IrO2 in P42/mnm by BLYP => spin moment of Ir 0.00 μB